DFT results

According to DFT (r2SCAN), Be at the Σ5 (310)[001] symmetric tilt grain boundary in bcc Mo (substituting for Mo 2.1 Å from the boundary plane, one solute atom per 0.78 nm²) (remark: this method missed its lab check) has a segregation energy from a substitutional site in bulk Mo (negative if bound) of -0.14 eV.